Simulation summary

Sn2Ge2S5Se3, sheet
functional: WC
remark: doubtful: it includes the strain energy of another functional's geometry
energy of mixing from Sn4S5Se3 and Ge4S5Se3 as such sheets: 18.52 meV/atom